First-principles data

[DFT-r2SCAN] Ir2CuO6 (P42/mnm), (100) surface, 6.7 Å film: E_vac − EF = 6.6 eV
[DFT-PBEsol] Zn5Ir4, thin film exposing the (110) face, film thickness ~11 Å, {100}-oriented with respect to the parent cubic axes, Cd in place of the outermost Zn: E_vac − EF = 4.9 eV
[HISS+SOC] ZnAgZr4(110) surface (P4/mmm), d_slab = 4.6 Å: E_vac − EF = 4.0 eV
[DFT-r2SCAN] MoRh2O6(001) surface (P4_2/mnm), d_slab = 18.0 Å: E_vac − EF = 4.2 eV
[r2SCAN+SOC] Sn2Pd4YMg(10-10) surface (R-3m), d_slab = 5.3 Å: E_vac − EF = 3.8 eV
[MS1] SnNi5As2, thin film exposing the (001) face, approximately 11 Å thick, indexed in the ordered unit cell, with Sb on the outermost As sites: E_vac − EF = 4.7 eV
[DFT-r2SCAN] NbMnCoGa, (110) film, about 10 Å thick (remark: doubtful): E_vac − EF = 4.5 eV
[DFT-HSE06] IrRu2Sc3(10-10) surface (P-3m1), d_slab = 3.9 Å: E_vac − EF = 2.6 eV
[DFT-PBEsol] GdHg (Pm-3m), (110) surface, 10.4 Å film: E_vac − EF = 3.4 eV
[DFT-PBEsol] Ir2Hf2La(100) surface (I4/mmm), d_slab = 4.5 Å: E_vac − EF = 3.6 eV
[DFT-r2SCAN] AgAu(001) surface (Pmma), d_slab = 10.0 Å (remark: doubtful): E_vac − EF = 4.9 eV
[r2SCAN+SOC] PdIrSr4(001) surface (C2/c), d_slab = 9.6 Å: E_vac − EF = 2.5 eV